W(CH3)6* dissociation to W(CH2)(CH3)5* + H* on the (112) face of Si-terminated tetragonal WSi2 carrying 4.8 CH3 per nm², cell cross-section 1.24 nm^2 / rev-vdW-DF2 (remark: this method missed its lab check on clean surfaces' barriers; a lower path, on which other bonds change too, may exist) / forward barrier E_a,fwd, referenced to the adsorbed reactant: 2.30 eV / energy of the activated complex relative to the reactant in the gas phase: 1.95 eV
GaN, P–B complex (P_N–B_Ga), Q = +1, S = 1/2, point group ~Cs / HSE06 (remark: this charge is never the stable one) / total spin-up minus spin-down population of the B atoms: 0.06 electrons / total spin-up minus spin-down population of the Ga atoms: 0.04 electrons / total spin-up minus spin-down population of the N atoms: 0.54 electrons / total spin-up minus spin-down population of the P atoms: 0.35 electrons
gaseous ZnMe(NCO), name: (isocyanato)(methyl)zinc / G0W0@ωB97X-D3(BJ)//ωB97X-D3(BJ) (remark: not checked against measurements) / E_B of occupied level 8 (numbered from the HOMO, degenerate levels grouped): 17.8 eV / E_B of occupied level 9 (numbered from the HOMO, degenerate levels grouped): 18.8 eV / E_B of occupied level 10 (numbered from the HOMO, degenerate levels grouped): 22.6 eV / E_B of occupied level 11 (numbered from the HOMO, degenerate levels grouped): 28.1 eV / E_B of occupied level 12 (numbered from the HOMO, degenerate levels grouped): 33.0 eV
a bilayer of SnSSe (Se-Sn-S from the bottom) on ZrS2 sliding from AbC AbC to AbC BcA stacking, sites lettered from the bottom, anions in capitals, strained to a common lattice / r²SCAN+rVV10 (remark: not checked against measurements) / in-plane lattice parameter a: 3.706 Å / biaxial strain in the ZrS2 layer: 0.79 % / biaxial lattice strain of the SnSSe layer (Se-Sn-S upward from the bottom): -0.81 % / magnitude of the dipole-induced potential step across an isolated SnSSe layer on this lattice: 0.303 V / change in the electrostatic potential step (top vacuum minus bottom vacuum): -49.9 mV / switchable out-of-plane polarization P_2D (half the absolute change in dipole per area): 0.221 pC/m
short-circuited TiN(111)/HfO2(001)/TiN(111) capacitor with a polar Pca2_1 film and Ti-terminated electrodes, 8 cation planes thick, rock-salt TiN strained to fit the film, abrupt single-domain model, polarization counted from cubic fluorite, with 1 O removed for each outermost cation at its top interface, at the bottom electrode / TASK on r²SCAN+rVV10 geometries (remark: the same calculation in r2SCAN+rVV10 missed its lab check; electrons in the film probably pin an interface's barrier; includes any change in the interface's bonding) / change in electron Schottky barrier height on polarization reversal (P away from minus toward the electrode): -0.30 eV
AlRh (Pm-3m), Mn diffusion via vacancies, substitutional on the Rh site, paired with a Rh vacancy, chemical potentials limited by the elemental phases or spontaneous vacancy formation, competing compounds neglected / PBEsol on r²SCAN geometries (remark: the same calculation in r2SCAN missed its lab check; an upper bound; diffusion in real samples may be far faster) / diffusion activation energy at the equilibrium vacancy concentration under Rh-rich conditions: 5.37 eV / diffusion activation energy at the equilibrium vacancy concentration under Al-rich conditions: 3.43 eV
gas-phase ligand-exchange reaction GaH2F + AlH3 → GaH3 + AlH2F / ωB97X-D3(BJ) / molar reaction entropy Δ_rS at T = 298 K and p = 1 bar: -1.0 J/(mol K) / zero-point energy difference (products minus reactants): 1.3 kJ/mol
α-cristobalite SiO2(101) with 4.9 single silanols per nm², band of the Sn-O stretch of OH bonded to Sn (the lower in wavenumber of 2 such; one mode per cell) at the reacting site before the step Sn-O-H* + HfCl4 → Sn-O-HfCl3* + HCl (earlier: SnCl4 binds at O-H and loses Cl as HCl, then H2O replaces the grafted group's Cl with OH, releasing HCl (three times)), 1.6 nm² cell / rev-vdW-DF2 (remark: such values missed their lab check in r2SCAN+rVV10) / ν̃_harm: 521 cm⁻¹
Si, Te–S complex (Te_Si–S_Si), charge +1, spin 1/2, about Cs symmetry, nucleus: Si with 4 Si at 2.35 to 2.36 Å, 3.85 Å from the atom with the most spin, mean of 2 alike / r²SCAN on HSE06 geometries (remark: probably depends on the cell's size; sensitive to the k-mesh) / spin density integrated over the atom's Voronoi cell: 0.009 electrons
amorphous In-Ga-Zn oxide (In:Ga:Zn = 10:1:1), O atom (bonded to 2 In and 1 Zn; 2.78 Å from the defect) at an O vacancy (charge 0; the missing O was bonded to 2 Ga and 1 Zn; nearest metals Ga at 1.5 Å, Ga at 1.7 Å, Zn at 2.1 Å, Ga at 3.2 Å and In at 3.5 Å) / HSE06 on r²SCAN geometries (remark: such values missed their lab check; a learned potential made the glass; it may ionize in a larger cell) / C_Q (e²qQ/h) of ¹⁷O: 3.42 MHz
uncovered GaAs (110) crystal face, etch step (*AsCl)(*Cl)GaCl2 → the surface without it + GaCl3(g) (GaCl3 leaving; once the site has reacted with 3 Cl2), supercell cross-section 1.35 nm² / rev-vdW-DF2//r²SCAN+rVV10 (remark: not checked against measurements) / ΔE for the reaction giving separated products: 0.92 eV
rock-salt GaN co-doped with 4.17 at.% Be and 4.17 at.% Ge (cation basis), fully relaxed Ga44Be2Ge2N48 supercell, one special quasi-random structure / r²SCAN (remark: not checked against measurements) / lattice parameter a: 4.216 Å
amorphous In-Ga-Zn oxide (In:Ga:Zn = 1:4:1), Ga atom (bonded to 5 O; 2.90 Å from the defect) at an O vacancy holding one H (charge -1; as H on metal; the missing O was bonded to 2 Ga and 1 Zn; nearest metals Zn at 1.6 Å, Ga at 1.7 Å, Ga at 1.9 Å, Ga at 3.2 Å and Ga at 3.2 Å) / LAK on r²SCAN geometries (remark: such values missed their lab check; a learned potential made the glass; metals trap two of the electrons, and in HSE06 such forms are almost never as stable as charge +1) / C_Q(⁷¹Ga): 13.5 MHz
H interstitial in amorphous In-Ti-O (In:Ti = 5:1), 155-atom supercell, sample 4 / HSE06 (relaxed in HSE06) (remark: a learned potential made the glass; the activation energy is too high, to judge by measurements on In-Ga-Zn oxides) / macroscopic migration barrier, highest saddle on the easiest long-range path minus deepest-site energy, q = +1: 1.11 eV
O interstitial near the Si(001) interface with HfSiO4, 0.8 Å into the Si from interface 2, the lower (001) face of Si against HfSiO4, bonded to 2 Si at charge 0, bonded to 1 Hf + 1 Si at charge -2 / HSE06 (remark: one site in one model; the defect moves or rebonds away from this site; its depth differs with its charge) / total spin moment in charge state -2: 0.00 Bohr magnetons / length of the shortest bond formed by the O atom, with Si, charge state -2: 1.572 Å / intrinsic atomic orbital charge, O atom, q = -2: -0.85 e
bare θ-TaN(0001), ending in Ta, ordered monolayer of the phosphonic acid C8H19O3P (R-PO(OH)2 → RPO3H* + ½ H2, R = octyl), 3.36 molecules per nm², 1 per cell / BEEF-vdW on rev-vdW-DF2 geometries (remark: not checked against measurements) / work function of the surface without the monolayer: 5.25 eV
splitting of Ni(PF3)3* into Ni(PF3)2* and PF3* on the (010) face of NiSi terminated by nickel and silicon (b the shortest axis, c the longest) / harmonic transition-state theory on rev-vdW-DF2 (remark: this method missed its lab check on barriers; the surface itself rearranges) / log₁₀ of the forward rate constant k_f (s⁻¹) at 200 °C: 10.4 / log₁₀ of the forward rate constant k_f (s⁻¹) at 300 °C: 10.7 / log₁₀ of the forward rate constant k_f (s⁻¹) at 400 °C: 10.9
beta-Si3N4, Ge–C complex (Ge_Si–C_N), minimum-energy configuration at every charge state / DD-r²SCAN (remark: not checked against measurements) / relaxation volume in charge state +1 with the Fermi level at the valence band maximum: 5.0 Å3 / relaxation volume ΔV_rel of the +1 charge state, Fermi energy at the conduction band edge: 7.2 Å3 / change in formation energy per unit tensile biaxial strain in the (001) plane for charge state +1 with the Fermi level at the valence band maximum: -329 meV/% / minimum ∂E_form/∂ε over orientations, uniaxial tension along [100] with lateral relaxation, charge state +1, Fermi level at E_v: -101 meV/% / strain coefficient of the formation energy (tension positive) for uniaxial loading along [100] with free lateral relaxation, most positive over orientations, charge +1, Fermi level at E_V: -85 meV/%
amorphous In-Zn oxide (In:Zn = 5:1), O atom (neighbours Zn at 1.99 Å (which has 4 O), In at 2.11 Å (6 O), In at 2.12 Å (5 O); 3.23 Å from the defect) at an O vacancy (charge 0; the missing O was bonded to 3 In and 1 Zn; nearest metals In at 2.0 Å, In at 2.2 Å, In at 2.5 Å, Zn at 3.3 Å and In at 3.5 Å) / r²SCAN (remark: not checked against measurements; a learned potential made the glass; it may ionize in a larger cell; with the core hole its sign may differ) / initial-state O 1s binding energy relative to the average for oxygen in the defect-free film: 0.04 eV / initial-state ΔBE(O 1s) vs. the same atom without the defect: -0.40 eV
amorphous Ga-Zn mixed oxide with a molar Ga-to-Zn ratio of 2:1, O atom (bonded to 2 Ga and 1 Zn; 3.12 Å from the defect) at an O vacancy (charge 0; the missing O was bonded to 2 Ga and 1 Zn; nearest metals Ga at 1.2 Å, Ga at 1.5 Å, Zn at 2.7 Å, Ga at 3.5 Å and Zn at 3.6 Å) / r²SCAN (remark: such values missed their lab check; a learned potential made the glass; includes a lasting rearrangement of the glass) / C_Q (e²qQ/h) of ¹⁷O: 6.90 MHz / asymmetry parameter of the nuclear quadrupole interaction: 0.27
amorphous In-Ga-Zn oxide (In:Ga:Zn = 1:1:2), O atom (bonded to 1 In and 2 Zn; 2.53 Å from the defect) at an O vacancy (charge +2; the missing O was bonded to 2 In and 2 Zn; nearest metals Zn at 2.3 Å, In at 2.3 Å, In at 2.3 Å, Zn at 2.8 Å and Zn at 3.2 Å) / HSE06 on r²SCAN geometries (remark: such values missed their lab check; a learned potential made the glass) / C_Q (e²qQ/h) of ¹⁷O: -4.13 MHz
the reaction cyclo[CH(SiH2)CHCHCHCH]* → cyclo[CH(SiH)CHCHCHCH]* + H* on Si/Ti-terminated Ti5Si3(0001) / rev-vdW-DF2 (remark: the program warned about an electronic state; the barrier may be too low, as DFT didn't follow the whole path) / Si-H bond length in the transition state (breaking bond): 2.56 Å / TS imaginary mode frequency with a frozen slab (absolute value): 539 cm⁻¹ / q_ads(TS), net Bader charge: -0.99 e / zero-point energy contribution to the forward activation barrier: -0.09 eV
hydroxylated α-Al2O3(0001) surface with 15.3 nm⁻² of bridging OH, reaction O-H* + (O)2SiH(NMe2)* → (O)3SiH* + HNMe2 (later ligand exchange; following O-H* + SiH(NMe2)3 → O-SiH(NMe2)2* + HNMe2 and then O-H* + O-SiH(NMe2)2* → (O)2SiH(NMe2)* + HNMe2; the grafted Si is bonded to two O of the surface), slab area 1.37 nm² per cell / HSE06-D3(BJ)//r²SCAN+rVV10 (remark: r2SCAN+rVV10 missed its lab check on barriers; a higher saddle may lie on the way) / activation energy: 0.85 eV
amorphous indium gallium zinc oxide with an atomic ratio of In:Ga:Zn = 3:1:1, O atom (bonded to 3 In; 3.53 Å from the defect) at an O vacancy holding one H (charge +1; as H on metal; the missing O was bonded to 2 In and 2 Zn; nearest metals Zn at 1.5 Å, In at 2.2 Å, In at 2.3 Å, Zn at 2.3 Å and Zn at 3.4 Å) / HSE06 on r²SCAN geometries (remark: such values missed their lab check; a learned potential made the glass) / C_Q (e²qQ/h) of ¹⁷O: 5.38 MHz